Simulation summary

Formula  Space group  Case  Functional  Remark  Result  experiment
orthorhombic La2PtGa  Amm2  -  HSE06  doubtful: it includes the strain energy of another functional's geometry  heat of formation -0.92 eV per atom  -
rhombohedral Ti3Mo3PtAl  R3  -  HSE06  -  density of states within about 0.2 eV of the Fermi energy 0.583 states/eV per atom  -
monoclinic hafnia  C2/m  -  r²SCAN  -  heat of formation -3.68 eV per atom  HfO2 (phase not stated): formation enthalpy -271 kcal/mol (298 K)
MgAs2  I4122  +3.6% shear strain between [110] and [001]  HSE06  -  calculated direct band gap 1.492 eV  -